Computed values

## low-density amorphous InGaZnO4 (5.53 g/cm³), H atom (of a hydroxyl; nearest O at 0.966 and 2.43 Å; its O has Zn at 1.96 Å (which has 4 O), Zn at 2.10 Å (4 O), Zn at 2.20 Å (5 O)) at interstitial H (charge -1; as a hydroxyl; nearest metals Zn at 2.5 Å, Zn at 2.5 Å, Zn at 2.7 Å, Zn at 3.2 Å and Zn at 3.6 Å)
LAK on r2SCAN geometries results
remark: such values missed their lab check, which had only other elements; a learned potential made the glass; it may ionize in a larger cell; metals trap two of the electrons, and in HSE06 such forms are almost never as stable as charge +1; includes a lasting rearrangement of the glass
quadrupole coupling C_Q of ²H: 0.305 MHz
field-gradient asymmetry η: 0.01